Computed values

At the PET-MAD-S 1.6 (machine-learned potential) level, CsKNaScF6 (space group Pmmm) (remark: doubtful: the cell and its end members may not have kept one structure) shows a mixing enthalpy with respect to P4/mmm K$_{2}$NaScF$_{6}$ and P4/mmm Cs$_{2}$NaScF$_{6}$ of 2.584 meV per atom.